Computed values

Task: estimate the r2SCAN result for CsCdP (Cmcm).
Answer: rigidity modulus 6 GPa and Young's modulus 17 GPa

Q: What does r2SCAN give for Ti3C2Bi (P63/mmc)?
A: The rigidity modulus is 75 GPa and the Young's modulus is 192 GPa.

Task: estimate the r2SCAN result for AcFeO3 (Pm-3m).
Answer: rigidity modulus 99 GPa and Young's modulus 251 GPa

Task: estimate the r2SCAN+rVV10 result for K3Na3Bi7Te14 (R-3).
Answer: rigidity modulus 15 GPa and Young's modulus 38 GPa

Task: estimate the LDA result for ScAlO3 (scandium aluminate) (R3c).
Answer: rigidity modulus 108 GPa and Young's modulus 275 GPa
When ScAlO3 (perovskite, Pnma) is measured, the shear modulus is 140 GPa (isotropic aggregate value).

Q: What does r2SCAN give for Hf2Sn2C (P63/mmc)?
A: The rigidity modulus is 76 GPa and the Young's modulus is 189 GPa.

Q: What does r2SCAN give for BeS (beryllium sulfide) (R3m)?
A: The rigidity modulus is 69 GPa and the Young's modulus is 168 GPa.

Task: estimate the r2SCAN result for CaIr2O6 (P-31m).
Answer: rigidity modulus 48 GPa and Young's modulus 126 GPa

Task: estimate the r2SCAN+rVV10 result for Rb4Gd2MgHfO8 (Cmcm).
Answer: rigidity modulus 49 GPa and Young's modulus 126 GPa

Q: What does r2SCAN give for SrHf6N4S4 (P2/m)?
A: The rigidity modulus is 71 GPa and the Young's modulus is 179 GPa.

Q: What does r2SCAN+U give for CuTa12Mo11O48 (P1)?
A: The rigidity modulus is 81 GPa and the Young's modulus is 216 GPa.

Task: estimate the r2SCAN result for CaCeSc4Nb6O24 (P-1).
Answer: rigidity modulus 55 GPa and Young's modulus 146 GPa

Task: estimate the r2SCAN result for HfTa2B2C2 (P-6m2).
Answer: rigidity modulus 229 GPa and Young's modulus 548 GPa

Q: What does r2SCAN give for BaRuO4 (I41/a)?
A: The rigidity modulus is 21 GPa and the Young's modulus is 56 GPa.

Task: estimate the r2SCAN+rVV10 result for SnV2I6 (P-31m).
Answer: rigidity modulus 15 GPa and Young's modulus 40 GPa

Q: What does r2SCAN+U give for Sc2V3O8 (P-1)?
A: The rigidity modulus is 76 GPa and the Young's modulus is 202 GPa.

Q: What does r2SCAN+rVV10 give for Sc4BiSb3 (Pm-3m)?
A: The rigidity modulus is 41 GPa and the Young's modulus is 103 GPa.

Q: What does r2SCAN+rVV10 give for Al5Si4C4N5 (Cmc21)?
A: The rigidity modulus is 159 GPa and the Young's modulus is 384 GPa.

Task: estimate the r2SCAN+rVV10 result for K2(SH)(SeH) (Pm).
Answer: rigidity modulus 7 GPa and Young's modulus 19 GPa

Q: What does r2SCAN+rVV10 give for Cd2Pa2O7 (Fd-3m)?
A: The rigidity modulus is 40 GPa and the Young's modulus is 108 GPa.

Task: estimate the r2SCAN result for GaZr2SiTe2 (P-4m2).
Answer: rigidity modulus 33 GPa and Young's modulus 78 GPa

Q: What does PBEsol give for NaLi2Sc4W3Mo2Co2 (P4/mmm)?
A: The rigidity modulus is 37 GPa and the Young's modulus is 93 GPa.

Q: What does r2SCAN+D4 give for Sc2TaS6 (C2/m)?
A: The rigidity modulus is 35 GPa and the Young's modulus is 88 GPa.

Q: What does r2SCAN+U give for FeAlO3 (C2/m)?
A: The rigidity modulus is 87 GPa and the Young's modulus is 224 GPa.

Task: estimate the r2SCAN+rVV10 result for Li2Mg3Al2Te2Se5 (P-3m1).
Answer: rigidity modulus 19 GPa and Young's modulus 48 GPa

Q: What does PBEsol give for Hf3MnCu3Be2 (P-62m)?
A: The rigidity modulus is 55 GPa and the Young's modulus is 145 GPa.

Q: What does r2SCAN+rVV10 give for La2Ti3O9 (C2/m)?
A: The rigidity modulus is 99 GPa and the Young's modulus is 255 GPa.

Task: estimate the r2SCAN result for CaLaMgTaO6 (Pc).
Answer: rigidity modulus 84 GPa and Young's modulus 213 GPa

Task: estimate the r2SCAN+rVV10 result for NaLi2Al3Sb2Te2Br2 (P3m1).
Answer: rigidity modulus 6 GPa and Young's modulus 17 GPa

Q: What does r2SCAN+rVV10 give for KZr3N4 (R-3m)?
A: The rigidity modulus is 100 GPa and the Young's modulus is 249 GPa.

Q: What does r2SCAN+rVV10 give for InGaTe2 (Pbca)?
A: The rigidity modulus is 15 GPa and the Young's modulus is 37 GPa.

Q: What does r2SCAN give for Zr4WMoC2N2 (Pmma)?
A: The rigidity modulus is 156 GPa and the Young's modulus is 388 GPa.